HSE06 gives the Zr2ZnAl(100) surface in I4/mmm (slab thickness = 8.6 Å) a density of states within about 0.2 eV of the Fermi level of 0.730 states/eV per atom.